Simulation summary

Task: estimate the HSE06-D3//r²SCAN+rVV10 result for OsCp2 adsorbed on α-cristobalite SiO2(101) with 4.9 single silanols per nm² (coverage 0.61 per nm², intact) (remark: the same calculation in r2SCAN+rVV10 missed its lab check).
Answer: adsorption energy (negative if bound) -0.92 eV